First-principles data

Formula & Case & Theory & Remark & Result \\
\hline
bare Ru(0001) & reaction CoCp(CO)2 → C7H4CoO2* + H* (by C-H scission; CoCp(CO)2 = dicarbonyl(cyclopentadienyl)cobalt) at a full inhibitor layer of bis(dimethylamino)dimethylsilane (bound by SiMe2(NMe2)2 → SiC6H17N2* + ½ H2; 1.9 per nm²), 1.57 nm² cell & r2SCAN+rVV10 & not checked against measurements; no path to this product was searched; the inhibitors move aside, over an unknown barrier & reaction energy (from the separated reactants to the adsorbed products) -2.82 eV \\
the reaction BH2N(CH3)2* → N(CH3)2* + BH2* on Mo(111) & - & r2SCAN+rVV10//rev-vdW-DF2 & not checked against measurements & reaction energy (each species adsorbed separately) -0.42 eV \\